{"formula": "Y₂O₃ (amorphous)", "case": "reaction Y-O + H2O → Y-OH + H-O of one molecule with one Y-O bond, at one 2.27 Å bond picked for a low product and as typical, with the attacked Y bonded to 7 O, and the leaving O to 4 Y at angles of 93°, 123° and 133° to the bond, with the molecule beside it, before it reacts", "xc": "r2SCAN+rVV10", "remark": "a learned potential made the glass; other bonds change too", "net Bader charge of the yttrium atom under attack [e]": 2.26, "QTAIM charge of the leaving O atom [e]": -1.44, "AIM charge on the oxygen atom from the reactant molecule [e]": -1.38, "Bader charge q(H) of the transferred atom [e]": 0.61}
{"formula": "gaseous Ag(O2CH)", "case": "name: (formato)silver", "xc": "PBE0-D3(BJ)//ωB97X-D3(BJ)", "remark": "not checked against measurements", "vertical ionization potential [eV]": 9.56, "adiabatic ionization energy [eV]": 9.23, "vertical electron affinity EA_v [eV]": 1.20, "EA_ad [eV]": 1.39, "vertical electron detachment energy of the anion [eV]": 1.63}
{"formula": "bare (110) face of tungsten", "case": "MoCl5 adsorbed on a full inhibitor layer of iodoethane (bound by EtI → C2H4* + I* + ½ H2; 2.7 per nm²), slab cell with a surface area of 1.48 nm²", "xc": "r2SCAN+rVV10", "remark": "not checked against measurements; it binds more strongly between the inhibitors; the adsorbed precursor is ionized, so this holds only at about one per cell", "energy change on adsorption of the intact molecule (negative if bound) [eV]": -1.76}
{"formula": "wz-GaN with a cation-site B concentration of 4.17%", "case": "(0001)-oriented film at +1% biaxial strain, single Ga₄₆B₂N₄₈ special quasirandom structure", "xc": "DFT (r2SCAN)", "remark": "not checked against measurements", "unit-cell edge length a [angstrom]": 3.189, "lattice constant c [angstrom]": 5.120}